DFT results

Calculations on an ordered monolayer of the thiol C6H6S (R-SH → RS* + H*, R = phenyl, H* on a surface anion) on pristine (001) facet of monoclinic-phase ZrO2 (2.48 molecules per square nanometre, with 2 in the computational cell) with optB88-vdW on rev-vdW-DF2 geometries (remark: this kind of calculation missed its lab check; such changes were mostly too negative; the surface may rebuild to a lower form) yield a ΔΦ (vacuum level shift, no band bending) of -0.74 eV.